Simulation summary

Th2SiH2S in P-3m1 was studied in r2SCAN, where its calculated density equals 8.13 g/cm³, its ΔE vs. competing phases equals -36 meV/atom and its cohesive energy E<sub>c</sub> equals 5.18 eV atom⁻¹. Within HISS, GaSiCN in R3m, No. 160 is found to have a computed bandgap energy E<sub>g</sub> from HISS of 3.70 eV and a computed difference between the lowest direct and fundamental band gaps (E<sub>dir</sub> − E<sub>g</sub>) in HISS of 0.85 eV. MgZnF4 in Cmmm (temperature: 300) was studied in Boltzmann equation in the hybrid HSE06, where its mean phonon thermal conductivity at room temperature from Boltzmann transport with the HSE06 hybrid functional equals 9.64 W/(m K), its HSE06 Boltzmann-transport lattice thermal conductivity κ<sub>l</sub> along the poorest-conducting direction at room temperature equals 7.95 W/(m K), its lattice thermal conductivity anisotropy ratio κ<sub>max</sub>/κ<sub>min</sub> at room temperature (BTE, HSE06) equals 1.61, its avg. phonon linewidth/frequency (300 K, BTE, HSE06) equals 2.30 % and its coherence fraction κ<sub>C</sub>/κ<sub>L</sub> at room temperature (HSE06, BTE) equals 4.00 %. Within r2SCAN, Zr<sub>4</sub>Hf<sub>13</sub>C<sub>8</sub> in P3m1, No. 156 is found to have a calculated density of 11.12 g/cm³, a ΔE vs. competing phases of 46 meV/atom, a cohesive energy E<sub>c</sub> of 7.40 eV atom⁻¹ and a DOS at the Fermi level of 0.50 per eV per atom. Zn<sub>2</sub>SrAs<sub>2</sub> in P-3m1, No. 164 was studied in r2SCAN, where its computed VBM–CBM gap equals 0.7 eV. Within r2SCAN, BePd2S3 in C2/m is found to have a κ<sub>L</sub> along the highest-κ direction at room temperature (r2SCAN, BTE) of 33.98 W/(m K) and a κ<sub>L</sub>(isotopically pure)/κ<sub>L</sub>(natural) − 1 (r2SCAN, 300 K) of 5.5 %. AlBe<sub>3</sub>CuO<sub>5</sub> in R3m, No. 160 was studied in r2SCAN, where its Debye-averaged speed of sound equals 6.07 km/s, its maximum speed of sound in any direction equals 11.51 km/s, its speed of the slowest acoustic mode in its slowest direction equals 4.47 km/s, its characteristic acoustic impedance of the polycrystalline material equals 39.3 MRayl and its Cahill minimum thermal conductivity κ<sub>min</sub> at room temperature equals 1.79 W/(m K). RuVLiGe in F-43m, No. 216 was studied in r2SCAN, where its calculated density equals 7.47 g/cm³, its ΔE vs. competing phases equals -5 meV/atom and its cohesive energy E<sub>c</sub> equals 4.53 eV atom⁻¹. Within r2SCAN, Mn<sub>3</sub>Ta<sub>2</sub>Si in P6<sub>3</sub>/mmc, No. 194 is found to have a calculated density of 11.39 g/cm³, a ΔE vs. competing phases of -16 meV/atom, a cohesive energy E<sub>c</sub> of 5.39 eV atom⁻¹ and a DOS at the Fermi level of 0.74 per eV per atom. Within r²SCAN with the gap of HSE06, with independent particles, WBi<sub>4</sub>O<sub>8</sub>Te in Ima2, No. 46 is found to have a film k at 248 nm of 1.80 and a film refractive index at 248 nm of 2.79. Within HSE06, Sb4B2O9 in Pmmn is found to have a computed VBM–CBM gap of 4.1 eV. LiMgGa10O16 in C2221 (compare: mixture) was studied in PBEsol, where its V<sub>PBEsol</sub> equals 10.24 Å³ per atom and its formation energy calculated with the PBEsol functional equals -1.989 eV atom⁻¹. Within r2SCAN, a NbTi<sub>2</sub>(10-11) slab in P6/mmm, No. 191 is found to have a specific surface energy of 2.0 J/m². a Bi<sub>2</sub>La<sub>4</sub>Sb(100) slab in I-42d, No. 122 was studied in PBEsol, where its specific surface energy equals 0.9 J/m². Rh2VO6 in P42/mnm (double counting: fixed, bands: r2scan, kelvin: 600) was studied in r²SCAN+DMFT at 600 K with a fixed double counting, where its relative resistivity variation (assumed scattering rate 1/τ → 0.1/τ) equals 66 %. AlInAg<sub>2</sub>O<sub>4</sub> in P-3m1, No. 164 was studied in r2SCAN, where its enthalpy of formation equals -1.6 eV atom⁻¹.